| Formula | Symmetry | Case | Method | Remark | Initial-state C 1s binding-energy shift from the perfect crystal (mean over 2 atoms 2.4 Å from the defect's centre, the lower in value of 2 sorts there) [eV] | Initial-state C 1s binding-energy shift from the perfect crystal (one atom 2.4 Å from the defect's centre, the higher in value of 2 sorts there) [eV] | Initial-state C 1s binding-energy shift from the perfect crystal (one atom 3.0 Å from the defect's centre) [eV] |
|---|---|---|---|---|---|---|---|
| 4H-SiC | P63mc | Cl on C's site next to a vacancy of Si, 4H polytype, charge -1, on the Si site with 4 C at 1.88 to 1.89 Å and the C site with 4 Si at 1.88 to 1.90 Å | DFT-r2SCAN | such values missed their lab check | -2.05 | -1.92 | -0.36 |